Computed values

crystal; system; functional; remark; result
low-density non-crystalline InGaZnO4 (mass density 5.24 g/cm³); "O atom (neighbours Ga at 1.82 Å (which has 4 O), In at 2.10 Å (4 O), In at 2.12 Å (5 O); 3.36 Å from the defect) at an O vacancy holding one H (charge 0; as H on metal; the missing O was bonded to 1 In and 2 Zn; nearest metals Zn at 1.8 Å, In at 1.9 Å, Zn at 2.1 Å, Zn at 2.5 Å and Zn at 3.2 Å)"; r²SCAN; "not checked against measurements; a learned potential made the glass; this form is never the stable one in HSE06"; "¹⁷O a_iso -56.3 MHz; principal value of A(¹⁷O) with the smallest magnitude -45.4 MHz; principal value of A(¹⁷O) with the second-largest magnitude -45.4 MHz; principal ¹⁷O HFCC (largest in magnitude) -78.0 MHz"
bare NiSi(010), in the setting Pnma, whose b is the shortest axis; "Al atom (in C2H6Al; bonded to H and 2 C, and to 2 Ni of the surface) of reacted AlMe3 (split into C2H6Al (on Ni and Si) and CH3 (on Si)), coverage 0.89 per nm²"; RPBE ΔSCF on r2SCAN+rVV10 geometries; "its lab check passed, but had no case like this; the thin slab distorts; the surface is metastable, as it has a lower form; its calibration, in a metal, may not carry over; other products may be lower"; Fermi-referenced Al 2p3/2 XPS binding energy calibrated to a single measured peak 72.39 eV